First-principles data

As2O2S (P1) was studied in r2SCAN+rVV10, where its shear elastic modulus equals 8 GPa and its modulus of elasticity in tension equals 21 GPa.

Within r²SCAN, GdFe3Al2 intermetallic (P6/mmm) is found to have a shear elastic modulus of 64 GPa and a modulus of elasticity in tension of 160 GPa.

NbO2I (Ama2) was studied in r2SCAN+rVV10, where its shear elastic modulus equals 25 GPa and its modulus of elasticity in tension equals 64 GPa.

Within r2SCAN+rVV10, Cs4RbInPb8 intermetallic (R-3m) is found to have a shear elastic modulus of 5 GPa and a modulus of elasticity in tension of 13 GPa.

Within r²SCAN, Sc3SiTe2 (P-3m1) is found to have a shear elastic modulus of 43 GPa and a modulus of elasticity in tension of 106 GPa.

the cesium silver indium telluride CsAgIn2Te4 (P3121) was studied in r²SCAN, where its shear elastic modulus equals 12 GPa and its modulus of elasticity in tension equals 31 GPa.

Ge2SiAs (R-3) was studied in r2SCAN+D4, where its shear elastic modulus equals 44 GPa and its modulus of elasticity in tension equals 106 GPa.

Within r2SCAN+rVV10, Dy4Mg2ZrGeO12 (P-1) is found to have a shear elastic modulus of 91 GPa and a modulus of elasticity in tension of 233 GPa.